Task: estimate the HSE06 hybrid DFT result for an O vacancy with one H 3.4 Å away (charge 0; as H on metal; the missing O was bonded to 2 In and 2 Ga; the metals nearest to the vacant site are In at 2.2 Å, In at 2.3 Å, Zn at 2.4 Å, In at 2.7 Å and Ga at 3.2 Å) in amorphous 2:3:1 indium-gallium-zinc oxide (remark: not checked against measurements; a learned potential made the glass).
Answer: Eq − ½(E_(q−1) + E_(q+1)) (> 0: charge state q never stable) 1.38 eV

Task: estimate the HSE06 hybrid DFT result for an O vacancy with one H 3.4 Å away (charge 0; as H on metal; the missing O was bonded to 3 In and 1 Ga; the metals nearest to the vacant site are In at 1.6 Å, Ga at 2.2 Å, In at 2.3 Å, In at 3.3 Å and Ga at 3.6 Å) in amorphous oxide of In and Ga in the atomic ratio 1:1 (remark: not checked against measurements; a learned potential made the glass).
Answer: Eq − ½(E_(q−1) + E_(q+1)) (> 0: charge state q never stable) 0.79 eV

Task: estimate the HSE06 hybrid DFT result for interstitial H (charge 0; as H on metal; nearest metals Zn at 1.7 Å, Ga at 2.1 Å, Ga at 2.6 Å, Ga at 2.7 Å and Ga at 3.1 Å) in amorphous 1:4:1 indium-gallium-zinc oxide (remark: not checked against measurements; a learned potential made the glass).
Answer: formation energy of this charge state above the mean of its two neighbours, positive if never stable, hydride only at -1 2.33 eV

Task: estimate the HSE06 hybrid DFT result for interstitial H (charge 0; as H on metal; nearest metals Zn at 1.7 Å, Zn at 1.7 Å, Zn at 3.3 Å, Ga at 3.4 Å and In at 3.5 Å) in amorphous 1:1:4 indium-gallium-zinc oxide (remark: not checked against measurements; a learned potential made the glass; the structure isn't a minimum in HSE06).
Answer: formation energy of this charge state above the mean of its two neighbours, positive if never stable, hydride only at -1 2.46 eV

Task: estimate the HSE06 hybrid DFT result for an O vacancy (charge +1; the missing O was bonded to 1 Ga and 2 Zn; nearest metals Ga at 1.8 Å, Zn at 2.1 Å, Zn at 2.2 Å, Ga at 2.9 Å and Ga at 3.3 Å) in amorphous oxide of Ga and Zn in the atomic ratio 1:1 (remark: not checked against measurements; a learned potential made the glass).
Answer: Eq − ½(E_(q−1) + E_(q+1)) (> 0: charge state q never stable) 1.04 eV

Task: estimate the HSE06 hybrid DFT result for interstitial H (charge 0; as H on metal; nearest metals Zn at 1.7 Å, Zn at 1.7 Å, Ga at 2.9 Å, Zn at 3.0 Å and Zn at 3.1 Å) in amorphous oxide of Ga and Zn in the atomic ratio 1:5 (remark: not checked against measurements; a learned potential made the glass; the structure isn't a minimum in HSE06).
Answer: formation energy of this charge state above the mean of its two neighbours, positive if never stable, hydride only at -1 2.26 eV

Q: What does HSE06 hybrid DFT give for an O vacancy holding one H (charge 0; as H on metal; the missing O was bonded to 2 In and 2 Zn; nearest metals Zn at 1.8 Å, In at 2.1 Å, Zn at 2.5 Å, In at 2.5 Å and Zn at 3.7 Å) in amorphous 3:1:1 indium-gallium-zinc oxide (remark: not checked against measurements; a learned potential made the glass; a separate and much higher structure than the next lower charge's; it may ionize in a larger cell)?
A: The Eq − ½(E_(q−1) + E_(q+1)) (> 0: charge state q never stable) is 2.08 eV.

Task: estimate the HSE06 hybrid DFT result for an O vacancy holding one H (charge 0; as H on metal; the missing O was bonded to 1 In and 2 Ga; nearest metals Ga at 1.8 Å, Ga at 2.2 Å, In at 2.2 Å, Ga at 2.9 Å and Ga at 3.3 Å) in amorphous In-Ga oxide (In:Ga = 1:5) (remark: not checked against measurements; a learned potential made the glass; it may ionize in a larger cell).
Answer: Eq − ½(E_(q−1) + E_(q+1)) (> 0: charge state q never stable) 1.86 eV

Q: What does HSE06 hybrid DFT give for interstitial H (charge 0; as H on metal; nearest metals Zn at 1.7 Å, In at 1.9 Å, In at 2.8 Å, Zn at 2.9 Å and Zn at 3.0 Å) in amorphous In-Ga-Zn oxide (In:Ga:Zn = 3:1:2) (remark: not checked against measurements; a learned potential made the glass; the structure isn't a minimum in HSE06)?
A: The formation energy of this charge state above the mean of its two neighbours, positive if never stable, hydride only at -1 is 2.40 eV.